| compound | symmetry | theory | shear modulus μ [GPa] | Young's modulus of elasticity [GPa] | ν | D_calc [g/cm³] | bulk modulus of elasticity [GPa] | universal elastic anisotropy index | experiment |
|---|---|---|---|---|---|---|---|---|---|
| RhZnZr4 | P4/mmm | r²SCAN | 50.0 | 132 | 0.32 | 7.45 | 121 | 0.34 | - |
| Ti | R-3m | r²SCAN | 49.5 | 130 | 0.31 | 4.58 | 116 | 0.24 | Ti (P63/mmc): Young's modulus = 103 GPa (in compression), Poisson's ratio = 0.32 (298 K); Ti (alpha, hcp, P63/mmc): shear modulus = 44 GPa (commercially pure); Ti (hcp, P63/mmc): bulk modulus = 110 GPa; Ti (α, P63/mmc): density = 4.505 g/cm³ (298 K, X-ray lattice constants) |